Si-H cleavage reaction between the HF2⁻ anion and SiGe in aqueous media (cluster model: SiH(GeH3)(OH)-H), 3 further explicit waters, etchant at 1 mol/L, associative path by DLPNO-CCSD(T)/CBS//B3LYP-D4 plus ωB97M-V/SMD solvation (remark: this method missed its lab check) → Gibbs energy barrier at 25 °C (largest rise from the reactants or any minimum reached first) 65.3 kJ/mol, log10 of the Eyring rate per bond in s⁻¹ (25 °C, 1 mol/L of etchant) 1.3
H3O⁺-assisted cleavage of the Y–O bond by HF in water for the YF2(H2O)-OY(OH)2(H2O) cluster model of Y2O3, 3 further explicit waters, etchant at 1 mol/L, its parts already together, a path on which the metal first binds the new group by ωB97M-V/SMD//B3LYP-D4 (remark: this method missed its lab check; the metal has fewer neighbors than in many solids, so may react far more easily than its film; the metal may hold too few waters; ωB97M-V's barriers on metals are below measured ones; forms with a further bridge, which can be much lower, were left out) → Gibbs energy barrier at 25 °C (largest rise from the reactants or any minimum reached first) 47.5 kJ/mol, log10 of the Eyring rate per bond in s⁻¹ (25 °C, 1 mol/L of preassociated etchant) 4.5
the aqueous oxidation of the Si-Si bond of Si(SiH3)2(OH)-SiH3 (a cluster model of silicon) by H2O2, 4 further explicit waters, etchant at 1 mol/L, multistep oxidation by ωB97M-V/SMD//B3LYP-D4 (remark: this method missed its lab check) → Gibbs energy barrier at 25 °C (largest rise from the reactants or any minimum reached first) 92.0 kJ/mol, log10 of the Eyring rate per bond in s⁻¹ (25 °C, 1 mol/L of etchant) -3.3, log10 of the second-order Eyring rate constant per bond in L mol⁻¹ s⁻¹ (25 °C, dilute limit) -3.3
H2F3⁻-induced splitting of the Si–N bond of the water-solvated silicon nitride cluster Si(OH)2F-NHSiH3, 3 further explicit waters, etchant at 1 mol/L, an alternative to the lowest path found, associative path by ωB97M-V/SMD//B3LYP-D4 (remark: this method missed its lab check; ωB97M-V's Si-N barriers are far below those from measured etch rates) → Gibbs energy barrier at 25 °C (largest rise from the reactants or any minimum reached first) 45.1 kJ/mol